Computed values

Compound, Space group, System, Functional, Remark, Result
Rb3Na6SbAs2O12, I222, -, r2SCAN, doubtful, harmonic mean of the directional hole effective masses 5.184 m₀
Ba2CoB2O6, C2/m, -, r²SCAN+rVV10, not the ground state; doubtful, harmonic mean of the directional hole effective masses 5.668 m₀
MgBeSi2As2P2, C2, -, SCAN, -, harmonic mean of the directional hole effective masses 0.326 m₀; mixing energy relative to MgBeSi2As4 and MgBeSi2P4 in the I-4 structure 5.995 meV per atom
Pb5SSe3Te, I4mm, -, BLYP, -, harmonic mean of the directional hole effective masses 0.328 m₀
Cs2PbBr4, C2/m, -, PBEsol, doubtful, harmonic mean of the directional hole effective masses 1.820 m₀
In3Ga3P4Sb2, Cm, -, r2SCAN, -, harmonic mean of the directional hole effective masses 0.138 m₀; mixing energy relative to Ga3P2Sb and In3P2Sb in the Cm structure 8.653 meV per atom
NiSe5SF2, P1, -, r²SCAN+rVV10, -, harmonic mean of the directional hole effective masses 0.738 m₀
InGa4P4As, R3m, -, PBEsol, -, harmonic mean of the directional hole effective masses 0.178 m₀; G_Hill 45.15 GPa; Young's modulus E in the Hill approximation 113.2 GPa; C11 143.2 GPa; C12 45.71 GPa
Cd3Zn2Se2Te3, Imm2, -, optB88-vdW, -, harmonic mean of the directional hole effective masses 0.149 m₀
Zn2CdIn3P3Se3, Cm, -, PBEsol, -, harmonic mean of the directional hole effective masses 0.150 m₀; G_Hill 27.32 GPa; Young's modulus E in the Hill approximation 71.60 GPa; max. Γ phonon freq. (computed cell) 350.6 cm-1; mixing energy relative to CdInPSe and ZnInPSe in the R3m structure -2.258 meV per atom; νH 0.310
RbNaCdSe2, Cccm, -, PBEsol, -, harmonic mean of the directional hole effective masses 0.486 m₀; G_Hill 7.36 GPa; Young's modulus E in the Hill approximation 19.47 GPa; max. Γ phonon freq. (computed cell) 228.2 cm-1; νH 0.323; polycrystalline P-wave velocity 2.558 km s⁻¹
Bi5Sb3O14, P-1, -, PBEsol, doubtful, harmonic mean of the directional hole effective masses 1.843 m₀
WO2Cl2, Cc, "2D sheet, thickness of 2 layers", rVV10, doubtful, harmonic mean of the directional hole effective masses 1.976 m₀
Pb2InGa3O8, R-3m, -, r2SCAN, -, harmonic mean of the directional hole effective masses 0.980 m₀; mixing energy relative to PbIn2O4 and PbGa2O4 in the Fd-3m structure -19.58 meV per atom
In4Al2P2Sb3As, Pm, -, r2SCAN, -, harmonic mean of the directional hole effective masses 0.117 m₀; optical transition energy (median) 3.817 eV; mixing energy relative to In2AlPAs2 and In2AlPSb2 in the Pm structure 4.265 meV per atom
SrZnO2, R-3m, -, vdW-DF-cx, -, harmonic mean of the directional hole effective masses 1.331 m₀; G_Hill 15.17 GPa; Young's modulus E in the Hill approximation 42.56 GPa; C11 91.87 GPa; C12 44.51 GPa
Rh4As4TeSe3, R3, -, PBEsol, -, harmonic mean of the directional hole effective masses 0.327 m₀; G_Hill 85.77 GPa; Young's modulus E in the Hill approximation 215.4 GPa; max. Γ phonon freq. (computed cell) 282.5 cm-1; mixing energy relative to RhAsTe and RhAsSe in the P213 structure 18.56 meV per atom; νH 0.256
MgHgS2, Pmc2_1, -, vdW-DF, -, harmonic mean of the directional hole effective masses 0.541 m₀
orthorhombic ZnGeN2, Pna2_1, -, PBEsol, -, harmonic mean of the directional hole effective masses 0.509 m₀
CaBi2S4, R-3m, -, r²SCAN+D3(BJ), -, harmonic mean of the directional hole effective masses 0.902 m₀
AlGaSSe2, Cc, -, TASK, -, harmonic mean of the directional hole effective masses 1.256 m₀
Rb2PoBr6, Fm-3m, -, PBEsol, doubtful, harmonic mean of the directional hole effective masses 1.694 m₀
SnGe2Si5, I-42m, -, TASK, -, harmonic mean of the directional hole effective masses 0.166 m₀; optical transition energy (median) 4.435 eV
BaAgCuSeS, C2/m, -, PBEsol, -, harmonic mean of the directional hole effective masses 0.543 m₀; max. Γ phonon freq. (computed cell) 374.9 cm-1